titanite-type CaGe2O5 [C2/c], V substituting for Ge (6-fold site), 1 in 8
functional: DFT-LDA
total spin moment per cell: 1 μB
highest spin moment of any atom: 1.060 μB